Computed values

[transition-state theory on rev-vdW-DF2//r2SCAN+rVV10] Cu(111) (clean surface), bis(ethylcyclopentadienyl)ruthenium adsorbed on a full inhibitor layer of diethyl sulfide (bound by Et2S → C4H9S* + ½ H2; 2.7 per nm²), 1.48 nm² slab cell, gas phase at 10 Pa (remark: not checked against measurements; with estimated vibrations): log10 θeq of the intact molecule at 250 °C, neglecting reactions = -9.5